hydroxylated (101) face of α-cristobalite SiO2 with 4.9 OH nm⁻² present as single silanols, band of the bend of OH bonded to Si (mixed with the wag of CH2 bonded to C and N; the higher in wavenumber of 2 such; one mode per cell) at the reacting site after the step O-H* + SiMe3(NC4H8) → O-SiMe2(NC4H8)* + CH4, 1.6 nm² per periodic cell by r2SCAN+rVV10 (remark: the product may have lower forms) -> fraction of the band's vibrational character from the assigned motion 63 %
Al(N(CH3)2) adsorbed on Al/Ru-terminated RuAl(110) by rev-vdW-DF2 (remark: this method missed its lab check) -> formation energy relative to Al(s), CH4(g), NH3(g) and H2(g) 0.02 eV
baddeleyite (ZrO2), (Ge_Zr–Ge_Zr) defect complex, charge 0, atom: Ge with 6 O at 1.87 to 2.28 Å, part of the defect by r2SCAN ΔSCF (remark: such values missed their lab check) -> Ge 2p core-level shift with respect to Ge_Zr in the 0 charge state -0.10 eV, initial-state term of ΔEB(Ge 2p) (reference: Ge on the Zr site, defect charge 0) -0.12 eV, core-hole screening contribution to the Ge 2p binding-energy shift with respect to substitutional Ge_Zr with charge 0 0.02 eV
Ti(CH3)2Cp2 adsorbed on Si-terminated C54-TiSi2(111) precovered with 8.8 Cl per nm², slab cell with a surface area of 1.82 nm² by RPBE//rev-vdW-DF2 (remark: the same calculation in rev-vdW-DF2 missed its lab check on clean surfaces; the surface itself rearranges; the layer rearranges into a lower form than its reference; may include a further rebuilding of the surface; it binds differently on the clean surface) -> shift in adsorption energy vs. the clean surface (positive if weaker) 0.35 eV
gaseous Nb(NMe2)5, name: pentakis(dimethylamido)niobium by binary-encounter-Bethe (BEB) theory on G0W0 levels//ωB97X-D3(BJ) (remark: not checked against measurements) -> k_ion (Maxwellian electrons, kBT = 2 eV) 2.6e-15 m³/s, k_ion (Maxwellian electrons, kBT = 3 eV) 1.6e-14 m³/s, k_ion (Maxwellian electrons, kBT = 5 eV) 8.3e-14 m³/s, k_ion (Maxwellian electrons, kBT = 10 eV) 3.9e-13 m³/s
rupture of the Si–N bond of Si(CH3)(NH2)2-NHSiH3 (a molecular model of SiCN) in water on attack by HO2⁻ (whose O–O linkage stays intact), with 3 extra explicit water molecules and 1 M etchant, via an associative route by LC-ωPBE-D3(BJ)/SMD//B3LYP-D4 (remark: this method missed its lab check; ωB97M-V's Si-N barriers are far below those from measured etch rates) -> largest free energy barrier at 25 °C measured from the reactants or any preceding minimum 65.9 kJ mol⁻¹, base-10 logarithm of the per-bond Eyring rate in s⁻¹ at 25 °C and an etchant concentration of 1 mol L⁻¹ 1.2
the aqueous cleavage of the Ga-O bond of Ga(OH)2(H2O)-OZn(OH)(H2O)2 (a cluster model of an oxide of In, Ga, Zn or Sn, such as IGZO or ITO) by H3PO4, 3 further explicit waters, etchant at 1 mol/L, direct path with no adduct by LC-ωPBE-D3(BJ)/SMD//B3LYP-D4 (remark: this method missed its lab check; another path, with a much lower barrier, may be taken instead; the metal has fewer neighbors than in many solids, so may react far more easily than its film; the metal may hold too few waters; ωB97M-V's barriers on metals are below measured ones; forms with a further bridge, which can be much lower, were left out) -> largest free energy barrier at 25 °C measured from the reactants or any preceding minimum 41.6 kJ mol⁻¹, base-10 logarithm of the per-bond Eyring rate in s⁻¹ at 25 °C and an etchant concentration of 1 mol L⁻¹ 5.5
diffusion of the interstitial B along the Σ5 (210)[001] symmetric tilt grain boundary in fluorite NiSi2 by r2SCAN meta-GGA (remark: not checked against measurements; a path might leave an antisite behind) -> diffusion barrier along [001] 1.85 eV, diffusion barrier along [1-20] 1.85 eV
Ge(100)-(2×1), with one H on each dimer atom, reaction Ge-H* + AlCl3 → Ge-AlCl2* + HCl (ligand exchange on a hydrogen-ended surface), 1.28 nm² cell by r2SCAN+rVV10 -> change in zero-point energy on adsorption, before reaction 0.02 eV
W [Im-3m], C-O pair (interstitial C and interstitial O), 108-site supercell, 2.24 Å apart, sharing 1 host neighbour, C beside 4 W, O beside 4 W by PBEsol on rescaled r2SCAN geometries (remark: not checked against measurements; the interaction reaches far, so further shells and periodic images may matter) -> binding energy of the complex (positive if association is favoured) -0.722 eV
orthorhombic Mo2C [Pbcn], Zn_Mo, chemical-potential range limited by precipitation of the pure elements or by vacancies forming spontaneously, without other compounds as competing phases by optB86b-vdW on r2SCAN geometries (remark: not checked against measurements) -> Zn impurity formation energy in the Mo-rich limit, referenced to bulk Zn 1.67 eV, Zn impurity formation energy in the C-rich limit, referenced to bulk Zn 1.39 eV
amorphous In-Ga-Zn oxide (In:Ga:Zn = 2:1:3), O atom (bonded to 2 In, 1 Ga and 1 Zn at 1.98 to 2.22 Å), defect-free, quenched sample 3 by r2SCAN meta-GGA (remark: such values missed their lab check; a learned potential made the glass) -> ¹⁷O quadrupolar coupling constant C_Q 3.94 MHz, quadrupolar asymmetry 0.14
Si(100)-(2×1) slab with one NH2 at the same end of every dimer in a row and one H at the opposite end, C atom (in CH2O2; bonded to H and 2 O, and to Si of the surface) of reacted HCOOH (inserted into a surface Si-Si bond), areal coverage of 0.85 per square nanometer by r2SCAN on r2SCAN+rVV10 geometries (remark: other products may be lower) -> ground-state Bader charge of C 0.54 e, Bader charge on core-ionised C, counting the hole's positive charge -0.24 e, screening electrons gained by the adsorbate with the core hole (Bader count, which overstates charge transfer) 0.39
interstitial O near the Al2O3/Al0.25Ga0.75N(0001) interface, 0.9 Å into the amorphous Al2O3 from interface 1, the Ga face, (0001), of Al0.25Ga0.75N against Al2O3, bonded to 3 Al at charge +1, bonded to 3 Al at charge -2 by HISS (remark: one site in one model; the defect moves or rebonds away from this site; its depth differs with its charge; the same calculation in HSE06 missed its lab check) -> +1/0 trap level above the Al0.25Ga0.75N valence band edge 0.72 eV
amorphous Y2Si2O7 network, reaction Si-O + HF → Si-F + H-O of one molecule with one Si-O bond, one site chosen for a low-lying TS, bond length 1.61 Å, attacked Si neighbors: 4 O, leaving O neighbors: 1 Si + 2 Y, angles to the bond: 88°, 141° by PBE0-D3(BJ) on r2SCAN+rVV10 geometries (remark: the same calculation in r2SCAN+rVV10 missed its lab check on reaction energies; a learned potential made the glass; other bonds change too; the search is unsure in glasses with a metal; the molecule splits at another bond first; the attacked bond doesn't fully break) -> reaction energy relative to the gas-phase molecule and the pristine glass (negative = exothermic) -0.33 eV
a-Al2O3/β-Ga2O3(-201), O atom (bonded to 3 Al at 1.75 to 1.89 Å; 4.4 Å from the defect's centre; 1.0 Å into the amorphous Al2O3 from the interface) at an O vacancy (charge +2; 1.0 Å into the amorphous Al2O3 from the interface) in a stack by r2SCAN ΔSCF on HSE06 geometries (remark: atoms' shifts narrowly missed their lab check; one small model of the interface; the glass has partly ordered) -> O 1s binding energy shift with respect to the same atom without the defect 1.43 eV